With r2SCAN meta-GGA, we obtain for hexagonal Ce2Ni12P7 (space group P-6, #174) a number of electrons in occupied 3p states per P atom of 3.8 and an occupied P 3p band center relative to the Fermi level of -5.20 eV.
Calculations on triclinic F5O7V6 (space group P1, #1) with r2SCAN+U yield a shortest V–O distance of 1.82 Å and a shortest V–F distance of 1.99 Å.
Calculations on monoclinic PaSe5Tl5 (space group C2/m, #12) with r2SCAN+rVV10 yield an energy above the ground-state hull of 33 meV atom⁻¹, an energy of cohesion of 3.69 eV/atom, a calculated density of 7.79 g/cm3 and a ΔHf (incl. SOC) of -0.712 eV/atom.
With HSE06 hybrid DFT, we obtain for HfTeS4 (space group P2/m) a theoretical electronic band gap of 1.57 eV.